{"formula": "amorphous SiO2 with 4.1 OH per nm²", "case": "reaction [C2H3O2]* + Ta(NMe2)5 → NMe2* + [C2H3O2]Ta(NMe2)4 (Ta(NMe2)5 = pentakis(dimethylamido)tantalum) at a full inhibitor layer of acetic acid (bound by AcOH + OH* → C2H3O2* + H2O; 3.4 per nm²), less one molecule per cell,, 1.45 nm² cell", "xc": "HSE06-D3(BJ)//r2SCAN+rVV10", "remark": "not checked against measurements; one patch of a glass that a learned potential made; the separated products may be too high; the slab has a lower form", "reaction energy between isolated reactants and isolated products [eV]": -0.31}
{"formula": "AlN", "sg": "P63mc", "case": "ordered alloy with B on 1 of 8 Al sites, hexagonal wurtzite, P3m1-symmetric Al7BN8 cell with no net charge, shear deformation in the (10-10)[-12-10] system, otherwise stress-free", "xc": "r²SCAN", "remark": "past the peak, where the crystal may have given way", "E_strain at shear strain γ = 13% [meV atom⁻¹]": 61.5}
{"formula": "the gas-phase dissociative ionization e⁻ + Sn(NEtMe)3 → Sn(NEtMe)2⁺ + NEtMe + 2 e⁻", "xc": "ωB97M-V//ωB97X-D3(BJ)", "remark": "not checked against measurements", "thermodynamic threshold energy at 0 K [eV]": 7.74}
{"formula": "the aqueous conversion of [In(C3H7NO2)(OH)(H2O)4]²⁺ (octahedral, singlet, ligand bound by 1 carboxyl O, protonated at amine N) to [In(C3H7NO2)(OH)(H2O)3]²⁺ (octahedral, singlet, ligand bound by 2 carboxyl O, protonated at amine N)", "case": "balanced by liquid water; ligand, in any protonation state: β-alaninate", "xc": "ωB97M-V/SMD//B3LYP-D4 with no outer waters", "remark": "not checked against measurements", "standard Gibbs energy change (ΔG°, 25 °C) [kJ/mol]": 1.2}
{"formula": "free pair of neutral technetium atoms", "case": "lowest-energy spin-unrestricted solution found", "xc": "scalar-relativistic r2SCAN", "net number of unpaired electrons at 0.3 Å": 2, "net number of unpaired electrons at 0.35 Å": 2, "net number of unpaired electrons at 0.5 Å": 2, "net number of unpaired electrons at 0.6 Å": 4, "net number of unpaired electrons at 0.7 Å": 4, "net number of unpaired electrons at 0.8 Å": 2}
{"formula": "Ge-doped t-Hf0.5Zr0.5O2 (P42/nmc, 6.25% Ge on cation sites)", "case": "zero stress, one Hf15Zr15Ge2O64 special quasirandom structure (SQS)", "xc": "r²SCAN", "remark": "not checked against measurements", "shortest pseudocubic lattice parameter [Å]": 5.064, "middle pseudocubic lattice parameter [Å]": 5.068, "maximum pseudocubic lattice parameter [Å]": 5.228}
{"formula": "vapor-phase conversion of TaF5 and BCl3 into TaClF4 and BCl2F by exchange of ligands", "xc": "ωB97X-D3(BJ)", "length of the reacting Ta–F bond in the first reactant [Å]": 1.85, "Mayer bond order of the first reactant's reacting tantalum–fluorine bond": 1.07, "Ta Hirshfeld charge (first reactant) [e]": 1.04, "reacting B-Cl bond distance in reactant 2 [Å]": 1.74, "B–Cl Mayer bond order in the second reactant (reacting bond)": 1.33, "B Hirshfeld charge (reactant 2) [e]": 0.16}
{"formula": "amorphous InGaZnO4 generated with a cooling rate of 270 K/ps", "case": "O atom (bonded to 1 In and 3 Zn; to 1 In and 2 Zn without the defect; 3.32 Å from the defect) at an O vacancy (charge 0; the missing O was bonded to 2 In and 1 Ga; nearest metals In at 1.0 Å, In at 2.2 Å, Ga at 2.9 Å, Ga at 3.4 Å and Zn at 3.7 Å)", "xc": "HSE06 on r2SCAN geometries", "remark": "such values missed their lab check; a learned potential made the glass; the structure isn't a minimum in HSE06", "¹⁷O quadrupolar coupling constant C_Q [MHz]": 1.75}
{"formula": "Σ9 [1-10] (5 5 11)/(1 1 13) ATGB in fcc Rh", "xc": "GGA-PBEsol", "remark": "the same calculation in r2SCAN missed its lab check; may depend on the cell's size", "interfacial energy of the grain boundary [J/m²]": 1.295}
{"formula": "amorphous In-Ga-Zn oxide (In:Ga:Zn = 5:1:3)", "case": "H atom (of a hydroxyl; nearest O at 1.002 and 1.67 Å; its O has Zn at 2.03 Å (which has 3 O), In at 2.18 Å (5 O), In at 2.36 Å (6 O)) at interstitial H (charge -1; as a hydroxyl; nearest metals Zn at 2.4 Å, In at 2.6 Å, Zn at 2.6 Å, In at 2.7 Å and Zn at 2.9 Å)", "xc": "r²SCAN", "remark": "such values missed their lab check, which had only other elements; a learned potential made the glass; it may ionize in a larger cell; metals trap two of the electrons, and in HSE06 such forms are almost never as stable as charge +1; includes a lasting rearrangement of the glass", "C_Q (e²qQ/h) of ²H [MHz]": 0.189, "η (EFG)": 0.06}
{"formula": "phosphorus ingress at the (111) face of iridium", "case": "1.7 P atoms/nm², from its most stable site on the surface to that 2.15 to 4.3 Å deep", "xc": "r2SCAN+rVV10 on rescaled rev-vdW-DF2 geometries", "remark": "not checked against measurements; the saddle leads to a state with a displaced host atom", "effective barrier for the overall process, ZPE not included [eV]": 5.57}
{"formula": "alpha-As2Te3", "case": "N atom occupying a Te lattice site (NTe), Wyckoff letter i, multiplicity 4, bonded to 3 As, mean bond length 2.80 Å", "xc": "DD-RSH-CAM", "remark": "this charge state isn't settled", "distance between N and its nearest neighbor As in the -1 charge state [Å]": 1.90, "off-center displacement of N (charge state -1) [Å]": 1.08}
{"formula": "Ti at the Σ7 (0001) twist grain boundary in hcp Ru", "case": "substituting on the most compressed Ru site, one solute atom per 1.33 nm²", "xc": "r²SCAN", "remark": "this method missed its lab check", "segregation energy relative to a substitutional site in bulk Ru (negative = favorable segregation) [eV]": -0.08}
{"formula": "β-Si3N4", "sg": "P63/m", "case": "interstitial Mg", "xc": "r2SCAN with HSE06 band edges", "remark": "a lower state may be missing; such peaks were too low in GaN", "PL peak position for radiative hole capture by the +1 charge state [eV]": 3.51}
{"formula": "bare ruthenium(0001) versus amorphous SiO2, OH coverage 4.1 nm⁻²", "case": "initial uptake of bis(cyclopentadienyl)ruthenium after the inhibitor acetic acid (100 Pa; a layer with a one-molecule gap in each cell wherever it stays), at 10 Pa precursor", "xc": "transition-state theory on r2SCAN+rVV10 (no better than guessing on published processes)", "remark": "this method missed its lab check on sticking probabilities; first steps on ideal surfaces, not a film's selectivity; one patch of a glass that a learned potential made; the slab has a lower form; this approach missed its lab check on selectivity; uptake on Ru(0001) is rough", "log10 of the relative uptake rate on Ru(0001) versus SiO2 at 150 °C": -3.9, "log10 of the relative uptake rate on Ru(0001) versus SiO2 at 250 °C": -3.1}
{"formula": "bare Cu(100)", "case": "ordered monolayer of the thiol C2H6S (R-SH → RS* + ½ H2, R = ethyl), 4.51 molecules per nm², 2 per cell", "xc": "r2SCAN+rVV10 on rev-vdW-DF2 geometries", "remark": "not checked against measurements", "work function Φ of the uncoated substrate [eV]": 4.65}
{"formula": "gadolinium-doped Al0.83Sc0.17N, rocksalt phase, doping level 8.33% of cation sites", "case": "zero stress, one Al36Sc8Gd4N48 special quasirandom structure (SQS)", "xc": "DFT-LDA", "remark": "not checked against measurements", "a [Å]": 4.198}
{"formula": "bridged organosilica glass (SiCOH) with 25% CH2 and 75% O bridges (simulated as Si32C16O48H32)", "case": "reaction Si-O + NH3 → Si-NH2 + H-O of one molecule with one Si-O bond, before reaction, with the molecule sitting by one 1.64 Å bond taken as typical, where the attacked silicon bonds to 2 O and 2 C and the departing oxygen bridges 2 Si at 131°", "xc": "r2SCAN+rVV10", "remark": "the glass is a bond-switching model", "QTAIM charge of the attacked Si center [e]": 3.03, "Bader effective charge of the departing O atom [e]": -1.64, "Bader charge of the nitrogen from the molecule [e]": -1.22, "Bader charge on the transferred H atom [e]": 0.38}
{"formula": "asymmetric 44.4° grain boundary (1 -11 5)/(-1 -1 1) (Σ21) in fluorite NiSi2", "xc": "r²SCAN", "remark": "not checked against measurements", "specific grain boundary energy [J/m²]": 1.02}
{"formula": "Si-N bond scission by aqueous HF in Si(NH2)2F-NHSiH3 (a model cluster for Si3N4)", "case": "1 further explicit water, etchant at 1 mol/L, associative path", "xc": "ωB97M-V/SMD//B3LYP-D4", "remark": "this method missed its lab check", "G_rel of the product complex (25 °C, reference: infinitely separated reactants) [kJ/mol]": -80.8}
{"formula": "gas-phase reaction ZnH(NHtBu) → ZnH + NHtBu", "xc": "r2SCAN-D4//PBE0-D3(BJ)", "remark": "not checked against measurements", "bond strength as the dissociation enthalpy at T = 298 K [kJ/mol]": 311.0}
{"formula": "wurtzite-structure AlN containing 8.33 at.% zinc and 8.33 at.% hafnium relative to total cations", "case": "zero stress, one Al40Zn4Hf4N48 special quasirandom structure (SQS)", "xc": "r2SCAN+rVV10", "remark": "this method missed its lab check", "ε∞ perpendicular to c": 4.61, "high-frequency relative permittivity ε∞ along c": 4.89}
{"formula": "gas-phase dissociative ionization e⁻ + HMe-amd → CH3NHC(CH3)NCH2⁺ + H + 2 e⁻", "case": "parent molecule: N,N'-dimethylacetamidine", "xc": "B2GP-PLYP-D3(BJ)//ωB97X-D3(BJ)", "remark": "this method's mean absolute error is over its lab check's limit", "thermodynamic threshold energy at 0 K [eV]": 9.20}
{"formula": "rutile TiO2 with 2 Mg for Ti and 2 O vacancies in 8 formula units", "case": "lowest arrangement found, stress-free, space group P1, the ideal rutile cell's axes a ≤ b, single domain at 0 K and fixed strain", "xc": "GGA-PBEsol", "remark": "the same calculation in r2SCAN+rVV10 missed its lab check; the rutile cell is probably only metastable; undoped rutile TiO2 comes out much too soft", "average total (electronic + ionic) dielectric constant": 24.0, "εa(0)": 25.8, "static εr along b": 26.5, "static relative permittivity along the c axis": 19.6}